Computed values

PBEsol predicts that Ca2AlNbO6 [P4/mmm] (on the lattice of Sr2AlNbO6) has a calculated band gap of 1.21 eV.
HSE06@PBE gives InGa2AlP4 [Pm] a calculated band gap of 1.86 eV.
LDA gives PtCu [P4mm] (-1.5% uniaxial strain along [100]) a volume of 12.9 Å³ per atom.
PBE predicts that Ru4GeSi3 [R3] (+4.5% biaxial strain in the (11-20) plane) has a lattice constant c of 8.724 Å, a density of 8.066 g/cm³, a mean distance to the nearest neighbour of 2.412 Å, a shortest distance from Ge to its first shell of neighbours of 2.500 Å, a longest distance from Ge to its first shell of neighbours of 3.133 Å and a strain normal to the (11-20) plane of -2.915 %.
PBE gives InSc3N4 [Cmmm] a volume of 11.9 Å³ per atom.
PET-OMat-S (machine-learned potential) gives GaInAsSb [Pmm2] (+2% uniaxial strain along [010]) a lowest optical phonon at the zone centre (negative if imaginary) of 50.02 cm⁻¹.
PBEsol predicts that Sr2HfSnO6 [Fm-3m] has a lowest optical phonon at the zone centre (negative if imaginary) of -165.7 cm⁻¹.
MACE-MPA-0+D3(BJ) (machine-learned potential) gives SrSnBr4 [P4/nmm] a lowest optical phonon at the zone centre (negative if imaginary) of -35.03 cm⁻¹.
PBE gives a two-dimensional (2D) nanosheet of BiSb5Te9 (+1% uniaxial strain in its plane, at right angles to a shortest lattice vector) a calculated smallest direct gap of 0.902 eV.
r2SCAN predicts that MgSnGe2N4 [Cm] has a volume of 13.4 Å³ per atom.
PBEsol gives a two-dimensional (2D) nanosheet of GaSbSe2Te (+4.5% biaxial strain in its plane) (remark: doubtful) an ionization potential of 5.68 eV.
PBE gives Co2RuSi [Fm-3m] (remark: doubtful) a volume of 12.0 Å³ per atom.
r2SCAN gives YScGaN3 [P3m1] a mean electron effective mass of 0.38 electron masses.
r2SCAN gives Sc2In [P63/mmc] (-3.6% biaxial strain in the (10-10) plane, other dimensions held) a mean distance to the nearest neighbour of 2.910 Å, a shortest distance from In to its first shell of neighbours of 2.849 Å and a longest distance from In to its first shell of neighbours of 3.314 Å.
BLYP predicts that rock-salt SnAs [Fm-3m] has a volume of 27.1 Å³ per atom.
rigid-ion Morse (force field) predicts that MgZn3O4 [Pmm2] has a volume of 11.8 Å³ per atom.